First-principles data

[optB88-vdW//rev-vdW-DF2] Br-adatom-covered hexagonal MoSi₂(10-11) (Si-terminated), surface cell area 1.07 nm² (remark: not checked against measurements): adsorbate formation energy averaged over the layer, 0.9 nm⁻², with the chemical potential set by Br₂(g) = -1.90 eV, adsorbate formation energy averaged over the layer, 2.8 nm⁻², with the chemical potential set by Br₂(g) = -1.76 eV, adsorbate formation energy averaged over the layer, 3.7 nm⁻², with the chemical potential set by Br₂(g) = -1.71 eV
[optB88-vdW//rev-vdW-DF2] C₂H₅ adsorbed on Al/Co-terminated CoAl(110), surface cell area 0.91 nm² (remark: not checked against measurements; a forced packing, past saturation): E_form per adsorbate (mean, 9.9 nm⁻², reference states CH₄(g), H₂(g)) = 2.09 eV, E_form per adsorbate (mean, 11.0 nm⁻², reference states CH₄(g), H₂(g)) = 2.49 eV
[r2SCAN+rVV10//rev-vdW-DF2] OH adsorbed on Hf/N-terminated HfN(100), surface cell area 1.03 nm² (remark: not checked against measurements; the program warned about an electronic state): E_form per adsorbate (mean, 1.0 nm⁻², reference states H₂O(g), H₂(g)) = -1.98 eV, E_form per adsorbate (mean, 3.9 nm⁻², reference states H₂O(g), H₂(g)) = -2.11 eV, E_form per adsorbate (mean, 5.8 nm⁻², reference states H₂O(g), H₂(g)) = -2.10 eV, E_form per adsorbate (mean, 7.8 nm⁻², reference states H₂O(g), H₂(g)) = -2.10 eV, E_form per adsorbate (mean, 9.7 nm⁻², reference states H₂O(g), H₂(g)) = -2.08 eV, E_form per adsorbate (mean, 11.7 nm⁻², reference states H₂O(g), H₂(g)) = -1.99 eV
[optB88-vdW//rev-vdW-DF2] an adlayer of NH2 on Si-terminated PtSi(011) (axes b < a < c), 1.58 nm² cell (remark: not checked against measurements): E_form per adsorbate (mean, 0.6 nm⁻², reference states NH₃(g), H₂(g)) = -1.18 eV, E_form per adsorbate (mean, 2.5 nm⁻², reference states NH₃(g), H₂(g)) = -1.20 eV, E_form per adsorbate (mean, 5.1 nm⁻², reference states NH₃(g), H₂(g)) = -1.20 eV
[r2SCAN+rVV10//rev-vdW-DF2] an adlayer of atomic O on Si-terminated Mo5Si3(110), 1.01 nm² cell (remark: not checked against measurements; the surface itself rearranges): adsorbate formation energy averaged over the layer, 19.9 nm⁻², with the chemical potential set by O₂(g) = -3.56 eV
[optB88-vdW//rev-vdW-DF2] overlayer of CHC on Si-terminated Mo₃Si(110), surface cell area 1.35 nm² (remark: not checked against measurements; the surface itself rearranges): E_form per adsorbate (mean, 7.4 nm⁻², reference states CH₄(g), H₂(g)) = 2.95 eV, E_form per adsorbate (mean, 8.1 nm⁻², reference states CH₄(g), H₂(g)) = 3.06 eV, E_form per adsorbate (mean, 8.9 nm⁻², reference states CH₄(g), H₂(g)) = 3.18 eV, E_form per adsorbate (mean, 11.8 nm⁻², reference states CH₄(g), H₂(g)) = 3.41 eV
[rev-vdW-DF2] adlayer of TaCp on Si-terminated TaSi2(10-12), surface cell area 2.04 nm² (remark: not checked against measurements; a forced packing, past saturation): average formation energy per adsorbate at a coverage of 3.9 nm⁻², relative to bulk Ta and gas-phase CH₄ and H₂ = 4.51 eV
[rev-vdW-DF2] surface-bound HCOO on the (111) facet of copper, surface cell area 0.9 nm²: ΔE_f per adsorbate at θ = 1.1 nm⁻² (ref. H₂O(g), CH₄(g), H₂(g)) = 1.38 eV, ΔE_f per adsorbate at θ = 2.2 nm⁻² (ref. H₂O(g), CH₄(g), H₂(g)) = 1.36 eV, ΔE_f per adsorbate at θ = 3.3 nm⁻² (ref. H₂O(g), CH₄(g), H₂(g)) = 1.35 eV, ΔE_f per adsorbate at θ = 4.4 nm⁻² (ref. H₂O(g), CH₄(g), H₂(g)) = 1.36 eV, ΔE_f per adsorbate at θ = 5.5 nm⁻² (ref. H₂O(g), CH₄(g), H₂(g)) = 1.38 eV, ΔE_f per adsorbate at θ = 6.7 nm⁻² (ref. H₂O(g), CH₄(g), H₂(g)) = 1.41 eV
[r2SCAN+rVV10//rev-vdW-DF2] an adlayer of SiCl on W(110), 1.14 nm² cell (remark: at best metastable in rev-vdW-DF2; a forced packing, past saturation; lies above a mixture of thinner and denser layers in rev-vdW-DF2): ΔE_f per adsorbate at θ = 11.4 nm⁻² (ref. SiH₄(g), HCl(g), H₂(g)) = -1.94 eV, ΔE_f per adsorbate at θ = 13.2 nm⁻² (ref. SiH₄(g), HCl(g), H₂(g)) = -1.22 eV
[RPBE//rev-vdW-DF2] an adlayer of atomic N on Al-terminated Al3Ti(110), 1.4 nm² cell (remark: not checked against measurements; the surface itself rearranges; may be far too high, as forms that rebuild the surface were set aside): adsorbate formation energy averaged over the layer, 12.9 nm⁻², with the chemical potential set by N₂(g) = -1.00 eV, adsorbate formation energy averaged over the layer, 15.0 nm⁻², with the chemical potential set by N₂(g) = -0.96 eV
[r2SCAN+rVV10//rev-vdW-DF2] SiH₃ adlayer/HfSi(210) (Si-terminated, b < c < a), surface cell area 1.07 nm² (remark: not checked against measurements): E_form per adsorbate (mean, 6.5 nm⁻², reference states SiH₄(g), H₂(g)) = -0.71 eV, E_form per adsorbate (mean, 8.4 nm⁻², reference states SiH₄(g), H₂(g)) = -0.38 eV
[optB88-vdW//rev-vdW-DF2] an adlayer of NiCp on Ni/Si-terminated NiSi(111), 1.54 nm² cell (remark: not checked against measurements; a forced packing, past saturation): average formation energy per adsorbate at a coverage of 5.2 nm⁻², relative to bulk Ni and gas-phase CH₄ and H₂ = 5.41 eV
[r2SCAN+rVV10//rev-vdW-DF2] atomic chlorine adsorbed as a layer on Al/Rh-terminated RhAl(110), surface cell area 1.01 nm² (remark: not checked against measurements; at best metastable in rev-vdW-DF2): adsorbate formation energy averaged over the layer, 10.9 nm⁻², with the chemical potential set by Cl₂(g) = -1.68 eV
[optB88-vdW//rev-vdW-DF2] Me-amd-covered Al/Ni-terminated NiAl(110), 1.64 nm² cell, Me-amd: N,N'-dimethylacetamidinate (remark: not checked against measurements; a forced packing, past saturation): ΔE_f per adsorbate at θ = 4.3 nm⁻² (ref. CH₄(g), NH₃(g), H₂(g)) = 3.80 eV
[rev-vdW-DF2] overlayer of CN on Al-terminated Al₃Ta(110), surface cell area 1.4 nm² (remark: not checked against measurements): ΔE_f per adsorbate at θ = 0.7 nm⁻² (ref. CH₄(g), NH₃(g), H₂(g)) = 2.27 eV
[r2SCAN+rVV10//rev-vdW-DF2] adlayer of N(CH₃)₂ on Al-terminated γ-TiAl(110), surface cell area 1.37 nm² (remark: not checked against measurements; the surface itself rearranges; the slab's lower magnetic state isn't used): ΔE_f per adsorbate at θ = 6.6 nm⁻² (ref. CH₄(g), NH₃(g), H₂(g)) = 1.98 eV
[RPBE//rev-vdW-DF2] an adlayer of SiF on Si-terminated NiSi2(111), 1.15 nm² cell (remark: not checked against measurements; lies above a mixture of thinner and denser layers in rev-vdW-DF2): ΔE_f per adsorbate at θ = 2.6 nm⁻² (ref. HF(g), SiH₄(g), H₂(g)) = -0.98 eV
[r2SCAN+rVV10//rev-vdW-DF2] Si adatom overlayer on Ir(211), surface cell area 1.09 nm² (remark: at best metastable in rev-vdW-DF2): E_form per adsorbate (mean, 16.4 nm⁻², reference states SiH₄(g), H₂(g)) = -1.09 eV
[rev-vdW-DF2] adlayer of RuCp on Ru(10-11), surface cell area 0.93 nm² (remark: not checked against measurements): average formation energy per adsorbate at a coverage of 1.1 nm⁻², relative to bulk Ru and gas-phase CH₄ and H₂ = 4.29 eV, average formation energy per adsorbate at a coverage of 2.2 nm⁻², relative to bulk Ru and gas-phase CH₄ and H₂ = 4.35 eV, average formation energy per adsorbate at a coverage of 3.2 nm⁻², relative to bulk Ru and gas-phase CH₄ and H₂ = 4.43 eV, average formation energy per adsorbate at a coverage of 4.3 nm⁻², relative to bulk Ru and gas-phase CH₄ and H₂ = 5.03 eV
[r2SCAN+rVV10//rev-vdW-DF2] atomic chlorine on Ni-terminated delta-Ni₂Si(100) (axes b < a < c), surface cell area 1.05 nm² (remark: not checked against measurements; the surface itself rearranges; at best metastable in rev-vdW-DF2): adsorbate formation energy averaged over the layer, 11.5 nm⁻², with the chemical potential set by Cl₂(g) = -1.52 eV, adsorbate formation energy averaged over the layer, 12.4 nm⁻², with the chemical potential set by Cl₂(g) = -1.32 eV
[r2SCAN+rVV10//rev-vdW-DF2] atomic phosphorus adsorbed as a layer on Al-terminated RuAl(100), surface cell area 1.07 nm² (remark: not checked against measurements): E_form per adsorbate (mean, 0.9 nm⁻², reference states PH₃(g), H₂(g)) = -1.30 eV, E_form per adsorbate (mean, 3.7 nm⁻², reference states PH₃(g), H₂(g)) = -1.10 eV, E_form per adsorbate (mean, 5.6 nm⁻², reference states PH₃(g), H₂(g)) = -0.82 eV, E_form per adsorbate (mean, 9.3 nm⁻², reference states PH₃(g), H₂(g)) = -0.59 eV, E_form per adsorbate (mean, 11.2 nm⁻², reference states PH₃(g), H₂(g)) = -0.52 eV, E_form per adsorbate (mean, 13.0 nm⁻², reference states PH₃(g), H₂(g)) = -0.49 eV
[r2SCAN+rVV10//rev-vdW-DF2] CH₃CH(CH₃)O adsorbed on Si/Ti-terminated Ti₅Si₃(0001), surface cell area 1.44 nm² (remark: not checked against measurements; run without spin, with rev-vdW-DF2's change with spin added): ΔE_f per adsorbate at θ = 2.1 nm⁻² (ref. CH₄(g), H₂O(g), H₂(g)) = -0.52 eV
[optB88-vdW//rev-vdW-DF2] an adlayer of Al(CH3) on Ni(111), 0.85 nm² cell (remark: not checked against measurements): average formation energy per adsorbate at a coverage of 9.4 nm⁻², relative to bulk Al and gas-phase CH₄ and H₂ = -0.86 eV, average formation energy per adsorbate at a coverage of 10.6 nm⁻², relative to bulk Al and gas-phase CH₄ and H₂ = -0.67 eV
[RPBE//rev-vdW-DF2] atomic carbon adsorbed as a layer on Al/Ir-terminated IrAl(110), surface cell area 1.02 nm² (remark: not checked against measurements; the surface itself rearranges; at best metastable in rev-vdW-DF2; may be far too high, as forms that rebuild the surface were set aside): E_form per adsorbate (mean, 9.8 nm⁻², reference states CH₄(g), H₂(g)) = 3.46 eV
[RPBE//rev-vdW-DF2] H adatom overlayer on Rh(111), surface cell area 1.01 nm²: adsorbate formation energy averaged over the layer, 13.9 nm⁻², with the chemical potential set by H₂(g) = -0.34 eV, adsorbate formation energy averaged over the layer, 15.9 nm⁻², with the chemical potential set by H₂(g) = -0.34 eV, adsorbate formation energy averaged over the layer, 19.9 nm⁻², with the chemical potential set by H₂(g) = -0.21 eV, adsorbate formation energy averaged over the layer, 23.8 nm⁻², with the chemical potential set by H₂(g) = -0.13 eV
[rev-vdW-DF2] an adlayer of Cp on Co/Si-terminated CoSi2(110), 1.62 nm² cell (remark: not checked against measurements; the surface itself rearranges): E_form per adsorbate (mean, 3.1 nm⁻², reference states CH₄(g), H₂(g)) = 5.21 eV
[optB88-vdW//rev-vdW-DF2] surface-bound CH₃C on the (111) facet of molybdenum, surface cell area 1.2 nm²: E_form per adsorbate (mean, 0.8 nm⁻², reference states CH₄(g), H₂(g)) = 1.18 eV, E_form per adsorbate (mean, 1.7 nm⁻², reference states CH₄(g), H₂(g)) = 1.02 eV, E_form per adsorbate (mean, 3.3 nm⁻², reference states CH₄(g), H₂(g)) = 1.00 eV, E_form per adsorbate (mean, 4.2 nm⁻², reference states CH₄(g), H₂(g)) = 1.00 eV, E_form per adsorbate (mean, 5.8 nm⁻², reference states CH₄(g), H₂(g)) = 1.01 eV, E_form per adsorbate (mean, 6.7 nm⁻², reference states CH₄(g), H₂(g)) = 1.19 eV
[r2SCAN+rVV10//rev-vdW-DF2] an adlayer of CH3O on Si-terminated IrSi(011) (axes b < a < c), 1.57 nm² cell (remark: not checked against measurements; the surface itself rearranges; may be far too high, as forms that rebuild the surface were set aside): ΔE_f per adsorbate at θ = 12.7 nm⁻² (ref. CH₄(g), H₂O(g), H₂(g)) = 0.97 eV
[rev-vdW-DF2] an adlayer of CHC on Sc/Si-terminated ScSi(010) (axes c < a < b), 1.16 nm² cell (remark: not checked against measurements; the surface itself rearranges; at best metastable in rev-vdW-DF2): E_form per adsorbate (mean, 9.5 nm⁻², reference states CH₄(g), H₂(g)) = 3.65 eV
[RPBE//rev-vdW-DF2] an adlayer of atomic C on Si-terminated C54-TiSi2(111), 1.36 nm² cell (remark: not checked against measurements; the surface itself rearranges; lies above a mixture of thinner and denser layers in rev-vdW-DF2): E_form per adsorbate (mean, 8.8 nm⁻², reference states CH₄(g), H₂(g)) = 2.36 eV, E_form per adsorbate (mean, 9.5 nm⁻², reference states CH₄(g), H₂(g)) = 2.35 eV
[r2SCAN+rVV10//rev-vdW-DF2] B adatom overlayer on Pt(111), surface cell area 1.29 nm² (remark: the surface itself rearranges; lies above a mixture of thinner and denser layers in rev-vdW-DF2; may be far too high, as forms that rebuild the surface were set aside): E_form per adsorbate (mean, 11.7 nm⁻², reference states BH₃(g), H₂(g)) = -1.53 eV, E_form per adsorbate (mean, 16.3 nm⁻², reference states BH₃(g), H₂(g)) = -1.33 eV
[rev-vdW-DF2] N-adatom-covered TiSi(210) (Si-terminated, axes b < c < a), surface cell area 0.97 nm² (remark: not checked against measurements; the surface itself rearranges): adsorbate formation energy averaged over the layer, 10.3 nm⁻², with the chemical potential set by N₂(g) = -1.02 eV